First-principles data

| crystal | symmetry | case | functional | remark | result | measured |
|---|---|---|---|---|---|---|
| Si₇Sn₅ | P3m1 | - | PBE | - | calculated energy gap between occupied and unoccupied states 0.000 eV | - |
| F₂TaTe | P4/mmm | Br-on-Te substitution (Br_Te), sublattice concentration 1/8 | PBEsol | - | density of states within about 0.4 eV of the Fermi energy 0.555 states/eV per atom | - |
| AlGa₅N₆ | R3 | As-on-N substitution (As_N) (site 2 of 4), sublattice concentration 1/24 | SevenNet-l3i5 (machine-learned potential) | - | energy of substitution 3.8 eV | - |
| ferroelectric orthorhombic hafnium dioxide (100) | - | 5.3 Å thick layer | r2SCAN | doubtful: it includes the strain energy of another functional's geometry | specific surface energy 1.5 J/m2 | - |
| CdZnTe2 | Pmn21 | (100) surface, 4.5 Å film | PBE0@PBE | - | calculated VBM–CBM gap 3.9 eV | - |
| zinc silicon nitride (112̄0) | R3m | 7.7 Å thick layer | PET-MAD-S 1.6 (machine-learned potential) | - | specific surface energy 1.3 J/m2 | - |
| strontium monosilicide | - | (100) thin film, ~9 Å thick, outermost Sr replaced by Ca | LDA | - | electron work function 3.6 eV | - |
| Cl₅IMg₃ | P31m | two-dimensional crystal, layer count 1 | LDA | - | valence band maximum below the vacuum level 7.3 eV | - |
| Li2ScBiS4 | C2/m | - | PET-OMat-S+D3(BJ) (machine-learned potential) | - | incompressibility 56 GPa | - |
| S₃SeW₂ | P3m1 | neutral F interstitial defect (Fᵢ), 24-atom simulation cell | GFN1-xTB (tight binding) | doubtful: it relaxed to a cell whose proportions differ from the given one's by over 8% | calculated energy gap between occupied and unoccupied states 0.000 eV | - |
| TaNb3N4 | Imm2 | (100) surface, 5.9 Å film | r2SCAN | - | density of states within about 0.2 eV of the Fermi energy 0.550 states/eV per atom | - |
| LaNi₂Si₂ (100) | I4/mmm | 4.1 Å thick layer | PBEsol | - | mean nearest-neighbor separation 2.373 Å; film thickness (nucleus to nucleus) 2.298 Å; minimum interatomic distance 2.294 Å | - |
| InAlPAs | Pm | Ge substituting for As (site 2 of 3), 1 in 6 | PBE | - | energy of substitution 1.6 eV | - |
| anatase TiO2 | I41/amd | neutral O vacancy, 30-atom cell, O-rich | SevenNet-l3i5 (machine-learned potential) | - | E_form 4.5 eV | - |
| GeS₂Sn (010) | Cm | 5.9 Å thick layer | HSE06@PBE | - | E_vac − E_CBM 3.7 eV | - |
| MgCdCl4 | P2/c | - | MACE-MPA-0+D3(BJ) (machine-learned potential) | - | Voigt–Reuss–Hill shear modulus 15.52 GPa; Hill-averaged Young's modulus 38.97 GPa | - |
| tantalum monophosphide | P6̄m2 | - | PBEsol | - | density of states within about 0.4 eV of the Fermi energy 0.180 states/eV per atom; Voigt–Reuss–Hill shear modulus 133.2 GPa; Hill-averaged Young's modulus 331.4 GPa; elastic stiffness c11 308.7 GPa; elastic stiffness c12 125.4 GPa; elastic stiffness c13 170.4 GPa | - |
| Bi₂STe₂ | R3̄m | two-dimensional crystal, thickness of 2 layers | PBE+D3(BJ) | - | E_vac − E_CBM 4.5 eV | - |
| CHf₂N | R3̄m | Sn-on-Hf substitution (Sn_Hf), 25% Sn-doped | PBEsol | - | lattice parameter a 3.264 Å; cell length c 17.05 Å; average nearest-neighbor distance at the 6-coordinate dopant site 2.702 Å; atomic volume change ΔΩ/Ω_0 11.22 % | - |
| GeSi₇ | P1 | neutral Ge on the Si site (Ge_Si) (site 3 of 7), 32-atom simulation cell | HSE06@PBE | - | calculated max. energy gap near E_F 1.148 eV; calculated energy gap between occupied and unoccupied states 1.148 eV | - |
| As₂GaIn₃Sb₂ (010) | Cm | 11.0 Å thick layer | PBEsol | - | valence band maximum below the vacuum level 4.7 eV | - |
| wurtzite zinc monoselenide (101̄0) | P6₃mc | 13.8 Å thick layer | HSE06@PBE | - | calculated min. direct gap 2.634 eV | bulk ZnSe (wurtzite, P63mc): band gap 2.8 eV |
| CuPt-type As₂GaIn | - | - | PBEsol+D3 | doubtful: it includes the strain energy of another functional's geometry | formation energy -0.2 eV atom⁻¹ | - |
| rutile SnO2 | P42/mnm | (100) surface, 14.5 Å film | r2SCAN | - | E_vac − E_CBM 6.3 eV | SnO2 (P42/mnm): electron affinity 4.8 eV |